DFT results

wurtzite Al0.75Sc0.25N with In on 16.7% of the cation sites, stress-free, one quasi-random Al28Sc12In8N48 cell, single domain | HSE06 hybrid DFT (remark: not checked against measurements) | piezoelectric tensor element e33 1.92 C m⁻² | piezoelectric tensor element e31 -0.65 C m⁻² | piezoelectric tensor element e15 -0.30 C m⁻² | effective piezoelectric stress coefficient e31,f of a clamped film -1.61 C m⁻²
PbTi2C MAX phase, r2SCAN lattice parameters and atomic positions | HSE06 + Boltzmann transport with a constant mean free path (remark: not checked against measurements) | transverse orbital magnetoresistance ratio averaged over three axes for field times mean free path of 100 T nm 1.1 % | transverse orbital magnetoresistance ratio averaged over three axes for field times mean free path of 1000 T nm 34 % | orbital magnetoresistance with field parallel to current (average of three axes, B times mean free path = 100 T nm) 0.58 % | orbital magnetoresistance with field parallel to current (average of three axes, B times mean free path = 1000 T nm) 9.3 %
organosilicate glass (SiCOH) with 25% of the bridging O atoms replaced by CH2 (Si32C16O48H32 supercell), one NO molecule, one cell's permeation bottleneck, inside a 7 Si/1 C/6 O ring, center 2.06 Å from the nearest original glass atom position, tightest contact 2.13 Å from O to H | PBE0-D3(BJ) on r2SCAN+rVV10 geometries (remark: not checked against measurements; the glass is a bond-switching model; the search can miss sites where the gas takes an electron or reacts) | gas permeation barrier, taken as the maximum insertion energy along the easiest path through the glass with respect to the free gas 0.87 eV | overall diffusion barrier along the optimal minimum-energy path (MEP) through the glass, referenced to the lowest-energy site 1.15 eV
GeO2 (germanium oxide) (P42/mnm), slip by [100] on (001), slip between atomic layers separated by 1.44 Å | LDA on r2SCAN geometries (remark: not checked against measurements) | unstable stacking fault energy γ_usf with relaxation only normal to the slip plane 5519 mJ/m²
non-crystalline SiOCN with 11 atom % H (represented by Si40O40N18C10H14), one Ar atom, at the diffusion bottleneck of one supercell, ring containing 9 Si, 6 N and 3 O, centred 1.59 Å from the nearest atom of the undistorted network, closest approach Ar···H 2.31 Å | transition-state theory on r2SCAN+rVV10 (remark: not checked against measurements; the glass is a bond-switching model; uncertain by an order of magnitude or more; a real film may be far more permeable) | decimal logarithm of the permeability P (mol m⁻¹ s⁻¹ Pa⁻¹) of that simulation cell in the dilute-gas limit at 200 °C -25.5 | decimal logarithm of the permeability P (mol m⁻¹ s⁻¹ Pa⁻¹) of that simulation cell in the dilute-gas limit at 400 °C -22.1
Co atom at the [1-210]-axis symmetric tilt grain boundary on the (10-12) plane of hcp Ru, optimal segregation site, A = 0.69 nm² per solute atom | r2SCAN meta-GGA | shortest Co–Ru interatomic distance involving the solute 2.50 Å | Bader partial charge of the Co impurity atom 0.17 e | Hirshfeld-projected local moment on the Co impurity atom 1.54 μ_B | atomic volume of the Co solute (Voronoi) 12.5 Å3
reaction MoBr4(gas) + 8 SiH2Cl2(gas) ⟶ MoSi2(solid) + 4 SiCl4(gas) + 2 SiBr2(gas) + 8 H2(gas) | CCSD(T) with measured sublimation enthalpies and rev-vdW-DF2's formation energy of the solid | heat of reaction at 298 K (ΔH) -2.17 eV
diamond cubic Si (Fd-3m), interstitial As, charge -1, atom: As with 6 Si at 2.26 to 2.91 Å, part of the defect | HSE06 ΔSCF on r2SCAN geometries (remark: such values missed their lab check; one k-point can split like atoms by about 0.3 eV) | As 3d core-level binding energy shift relative to substitutional As on the Si site in charge state +1 -2.78 eV
amorphous oxide with a metal composition of In:Ga:Zn = 5:1:6, O atom (of a hydroxyl; neighbours Ga at 2.05 Å (which has 5 O), Zn at 2.12 Å (5 O), In at 2.22 Å (5 O); H at 0.984 Å; 0.98 Å from the defect) at interstitial H (charge +1; as a hydroxyl; nearest metals Zn at 2.6 Å, Ga at 2.7 Å, Zn at 2.8 Å, Zn at 2.8 Å and In at 2.9 Å) | r2SCAN meta-GGA (remark: not checked against measurements; a learned potential made the glass; without the cell's charged background, about 0.2 eV higher per unit of positive charge; with the core hole its sign may differ) | O 1s binding energy shift without final-state effects, relative to the O average in the defect-free film 1.29 eV | initial-state O 1s core-level binding energy shift relative to the same atom in the defect-free structure 1.63 eV
substitutional fluorine impurity (F_O) in an amorphous oxide of In and Ga in the atomic ratio 1:1, fourfold O site in the pristine host with Ga at 2.02 Å and In at 2.09, 2.17 and 2.33 Å, EF = EC, ½F2 and ½O2 as references | DD-PBE0 (remark: a learned potential made the glass; not checked against measurements; one site in one model) | formation energy of the defect in the +1 charge state 0.01 eV
*SiHN(C(CH3)(NCH(CH3)2))(CH(CH3)2) → *iPr-amd + *SiH step on copper (111), iPr-amd: N,N'-diisopropylacetamidinate | rev-vdW-DF2 | N-Si bond length in the transition state (breaking bond) 2.70 Å | transition-state imaginary-mode wavenumber with immobile slab atoms, sign dropped 86 1/cm | q_ads(TS), net Bader charge -0.13 e | change in forward activation energy on including zero-point energy -0.07 eV
otherwise H-covered 4H-SiC(0001), reaction CH3* + H* → CH4(g) (recombinative desorption) at two neighbouring top atoms (Si-CH3 and Si-H), 0.98 nm² cell | HSE06-D3(BJ)//r2SCAN+rVV10 (remark: r2SCAN+rVV10 missed its lab check on barriers; a spin crossing wasn't calculated) | activation energy Ea 3.48 eV | activation barrier for the reverse reaction, starting from the adsorbed products 0.11 eV
sinoite (disilicon dinitride oxide), germanium dopant on a silicon site, charge-state-specific ground-state geometry | r2SCAN meta-GGA (remark: not checked against measurements) | P_min (q = 0), lowest principal value of the elastic dipole tensor Pij (P > 0 for expansion) 2.8 eV | intermediate eigenvalue of the elastic dipole tensor in charge state 0 (positive for lattice expansion) 3.9 eV | maximum eigenvalue of the elastic dipole tensor Pij for q = 0 (positive = expansive) 4.4 eV
gaseous Ir(CO)(PH3)⁻, singlet, anion of: carbonyl(phosphine)iridium | ωB97X-D3(BJ) | zero-point vibrational energy 0.948 eV | lowest harmonic wavenumber ν̃_min 78 1/cm | highest harmonic vibrational frequency 2375 1/cm
CH3N(CH3)CH2C(CH3)O* on Si-terminated NiSi2(111) | detailed balance with unit sticking on r2SCAN+rVV10//rev-vdW-DF2 (remark: the same calculation in rev-vdW-DF2 missed its lab check on binding energies) | base-10 logarithm of the desorption rate constant in s⁻¹ at 200 °C -0.7 | base-10 logarithm of the desorption rate constant in s⁻¹ at 300 °C 3.0 | base-10 logarithm of the desorption rate constant in s⁻¹ at 400 °C 5.6
electron-impact ion-pair formation from gas-phase VO2Br giving VOBr⁺ and O⁻ | ωB97M-V//ωB97X-D3(BJ) (remark: not checked against measurements; unsure, as CCSD(T) disagrees) | thermochemical reaction threshold ΔE(0 K) 12.28 eV
amorphous oxide with a metal composition of In:Ga:Zn = 1:1:2, O atom (neighbours Zn at 1.94 Å (which has 4 O), Zn at 1.94 Å (4 O), Zn at 2.00 Å (4 O), In at 2.25 Å (5 O)), quenched structure 1, no defects, broadening of 1 eV, energy axis shifted so the ZnO peak matches experiment | r2SCAN with a full core hole (remark: such values missed their lab check; a learned potential made the glass) | X-ray absorption onset E_onset at the O K edge (0.25 Mb criterion) 531.91 eV | centroid energy of the O K-edge absorption spectrum between 528 and 548 eV 538.77 eV | energy of the 1st of 3 peaks in the oxygen K-edge X-ray absorption spectrum 534.2 eV | hν at the 2nd of 3 O K-edge absorption maxima 538.4 eV | position of the 3rd of 3 oxygen K-edge X-ray absorption peaks 544.6 eV
Ir (iridium) (Fm-3m), free-standing 0.81 nm diameter [111] nanowire, 24 atoms per unit cell | PBEsol + non-self-consistent spin-orbit coupling on rescaled r2SCAN geometries (remark: functionals differ widely on its moments) | N(EF) 1.56 states/(eV atom)
a-Al2O3 functionalized with OH at 7.2 groups/nm², Si atom (bonded to 3 H and Cl, and to O of the surface) of intact adsorbed SiH3Cl, 0.90 nm⁻² coverage | HSE06 ΔSCF on r2SCAN+rVV10 geometries (remark: not checked against measurements; one small patch, and a learned potential made the glass; the surface is metastable, as it has a lower form; a bond of the surface opens) | Si 2p3/2 core-electron binding energy shift (ΔCEBE) relative to Si attached to 3 H and Cl in an isolated SiH3Cl molecule -1.50 eV
neutral O atom interacting with a neutral Ni atom in vacuum, lowest state identified, atoms colliding head-on, vs. initial relative kinetic energy | scalar-relativistic MP2 (remark: not checked against measurements) | distance of closest approach r0 at E = 1000 eV 0.3828 Å | distance of closest approach r0 at E = 3000 eV 0.2392 Å
monoclinic HfO2 (P21/c), Re on Hf's site, net spin 3 μB at charge -2 and 2 μB at charge -3, in a metastable form at charge -3 | HISS (remark: one charge is never the lowest (negative U); the spin is unsure; this method missed its lab check) | E(2-/3-) - E_VBM 6.39 eV | E_CBM - E(2-/3-) 0.19 eV
the reaction CH3CH2CHC* → CH3CHCHC* + H* on Si-terminated tetragonal WSi2(112) | rev-vdW-DF2 | C-H bond length in the transition state (breaking bond) 1.45 Å | transition-state imaginary-mode wavenumber with immobile slab atoms, sign dropped 906 1/cm | q_ads(TS), net Bader charge -1.72 e | change in forward activation energy on including zero-point energy -0.17 eV
a-In-Zn-O (cation ratio In:Zn = 1:3), Zn atom (bonded to 4 O at 1.93 to 2.04 Å), non-defective cell, melt-quench realization 3 | HSE06 on r2SCAN geometries (remark: such values missed their lab check; a learned potential made the glass) | ⁶⁷Zn C_Q 23.4 MHz
isolated slab with 5 metal-atom layers built from bulk P21/c ZrO2 in the (111) orientation, double-sided NH3 adsorption, 3 per side per 49 Å² cell | one-shot HSE06 on r2SCAN+rVV10 orbitals and geometries (remark: not checked against measurements; sensitive to the arrangement of H; the k-mesh can miss a band edge) | IP (average of both sides) 5.26 eV | average electron affinity (EA) of the top and bottom surfaces 0.69 eV | computed band gap Eg (counting any surface states) 4.57 eV